We ran DD-RSH-CAM on Pb₅SrTe₆ (C2/m) and found that its calculated direct band gap is 1.411 eV.

When Cd₃SnSeTe₃ (R3m) (cell parameters taken from SnGe₃SeTe₃) is calculated with vdW-DF3-opt2, the near-Fermi-level density of states (DOS, window half-width ≈ 0.2 eV) is 0.161 states/eV per atom.